First-principles data

DFT-HSE06 gives the (10$\bar{1}$0) surface plane of trigonal tungsten molybdenum carbide (WMoC) in P$\bar{3}$m1, No. 164 (slab thickness = 5.3 Å) a calculated band gap E$_g$ of 0.00 eV.